Calculated properties

When orthorhombic TiRu4Rh3 [No. 25] is calculated with MS0, the density of states within about 0.4 eV of the Fermi energy is 0.833 states/eV per atom.
When orthorhombic Ag3Ir4 [No. 69] is calculated with GGA-PBEsol, the density of states within about 0.4 eV of the Fermi energy is 0.743 states/eV per atom.
We ran LDA on a Hf atom occupying a Np lattice site (Hf_{Np}) in tetragonal InPt2Np2 [No. 127] (1 in every 12 substituted) (remark: not the ground state) and found that its density of states within about 0.4 eV of the Fermi energy is 2.641 states/eV per atom, its spin polarization near EF is 74.42 %, its net spin magnetic moment per cell is 38.19 μB and its maximum atom-resolved spin moment is 3.410 μB.
We ran GGA-PBEsol on orthorhombic BiIn2S [No. 70] and found that its density of states within about 0.4 eV of the Fermi energy is 0.313 states/eV per atom.
We ran rev-vdW-DF2 on monoclinic LuY3Si4 [No. 8] and found that its density of states within about 0.4 eV of the Fermi energy is 0.569 states/eV per atom.
When monoclinic WV2TiSi8 [No. 3] is calculated with r²SCAN, the density of states within about 0.4 eV of the Fermi energy is 0.368 states/eV per atom.
When Al substituting for Sn (6-fold site) in PdNiAu2Sn4 [P2/m] (1 in 16) is calculated with AM05, the density of states within about 0.4 eV of the Fermi energy is 0.426 states/eV per atom.
When orthorhombic Mo4Ta2B3C [No. 38] is calculated with r²SCAN, the density of states within about 0.4 eV of the Fermi energy is 0.500 states/eV per atom.
When K substituting for Ba in Ba2SrGa [P4/mmm] (1 in 16) is calculated with vdW-DF, the density of states within about 0.4 eV of the Fermi energy is 1.047 states/eV per atom.
When orthorhombic TiZrGe [No. 46] is calculated with LDA, the density of states within about 0.4 eV of the Fermi energy is 0.717 states/eV per atom.
We ran GGA-PBEsol on tetragonal Mo5Nb2Ti [No. 139] and found that its density of states within about 0.4 eV of the Fermi energy is 0.764 states/eV per atom.
We ran HSE03 on tetragonal Cu3AgSr2Sb4 [No. 115] and found that its density of states within about 0.4 eV of the Fermi energy is 0.271 states/eV per atom.
When a Cd atom occupying a Ca lattice site (Cd_{Ca}) in tetragonal Zn2Ca2Sr [No. 127] (25% Cd substitution) is calculated with v2-sregTM, the density of states within about 0.4 eV of the Fermi energy is 0.728 states/eV per atom.
We ran r²SCAN on a Pt atom occupying a Pd lattice site (Pt_{Pd}) (next to 2 Ge and 9 Pd) in monoclinic Pd5Ge [No. 12] (1 in every 30 substituted) and found that its density of states within about 0.4 eV of the Fermi energy is 0.662 states/eV per atom.
When a Ba atom occupying a Sr lattice site (Ba_{Sr}) in tetragonal CrCuSrAs2 [No. 119] (1 in every 5 substituted) is calculated with r²SCAN, the density of states within about 0.4 eV of the Fermi energy is 0.376 states/eV per atom, the spin polarization near EF is 92.46 %, the net spin magnetic moment per cell is 15 μB and the maximum atom-resolved spin moment is 3.206 μB.
When triclinic Ga3Zn7 [No. 2] is calculated with mBEEF, the density of states within about 0.4 eV of the Fermi energy is 0.254 states/eV per atom.
When trigonal ordered NbMoS3.5Se0.5 [No. 156] is calculated with GFN1-xTB (tight binding) (remark: doubtful: it relaxed to a cell whose proportions differ from the given one's by over 8%), the density of states within about 0.4 eV of the Fermi energy is 0.480 states/eV per atom.
When Fe substituting for Ni in CoPtNi2 [P4/mmm] (25% Fe) is calculated with LDA, the density of states within about 0.4 eV of the Fermi energy is 1.279 states/eV per atom, the spin polarization near EF is -37.28 %, the net spin magnetic moment per cell is 8.463 μB and the maximum atom-resolved spin moment is 2.572 μB.
When an Ir atom occupying a Co lattice site (Ir_{Co}) in tetragonal CoTi4 [No. 87] (1 in every 5 substituted) is calculated with MS-PBEl, the density of states within about 0.4 eV of the Fermi energy is 1.228 states/eV per atom.
We ran LDA on a Sn atom occupying a Ge lattice site (Sn_{Ge}) (8-fold site) in trigonal Pd25Ge9 [No. 147] (1 in every 9 substituted) and found that its density of states within about 0.4 eV of the Fermi energy is 0.438 states/eV per atom.
When monoclinic In6AuNi2Pd [No. 6] is calculated with SCAN, the density of states within about 0.4 eV of the Fermi energy is 0.253 states/eV per atom.
We ran GGA-PBEsol on neutral In on the Zr site (In_{Zr}) in cubic In6Zr [No. 225] (28-atom supercell) and found that its density of states within about 0.4 eV of the Fermi energy is 0.498 states/eV per atom.
When a Ni atom occupying a Zn lattice site (Ni_{Zn}) in tetragonal ZnAu3Y4 [No. 123] (1 in every 4 substituted) is calculated with r2SCAN+rVV10, the density of states within about 0.4 eV of the Fermi energy is 0.581 states/eV per atom.
When a neutral Nb monovacancy (V_{Nb}) in hexagonal AlAuNb [No. 194] (36-atom supercell) is calculated with r²SCAN, the density of states within about 0.4 eV of the Fermi energy is 0.614 states/eV per atom.